We ran r2SCAN+rVV10 on SrTiO3(100) covered by Co2MnGe(110), lattice match 3 and found that its minimum distance across the interface d_min is 2.03 Å and its interface dipole potential is 0.593 eV.